RPBE on r2SCAN geometries gives vacancy-assisted La migration in tungsten (W) (Pm-3n) (on the W sublattice, in a pair with one W vacancy) (remark: not checked against measurements) an Em along [010] of 5.18 eV, an upper bound on the migration barrier for three-dimensional diffusion of 5.73 eV, an energy of the highest solute–vacancy exchange transition state above the lowest-energy solute–vacancy pair of 5.18 eV and a solute–vacancy binding energy (positive = attractive) of 3.72 eV.
hybrid DFT (HSE06) gives K migration by the interstitial mechanism in anatase TiO2 (I41/amd) (path: the lowest for long-range travel, charge +1) (remark: not checked against measurements) a migration energy ΔEm of 0.78 eV, a migration volume (positive if pressure raises the barrier) of 2.8 Å^3, a ∂Em/∂ε_biax in the (001) plane, tensile strain positive of -106 meV/%, a lowest (signed) strain coefficient of the migration energy among orientations, under uniaxial tension along [100] of -221 meV/% and a highest change in migration barrier per unit tensile strain over all orientations, uniaxial stress along [100] of 137 meV/%.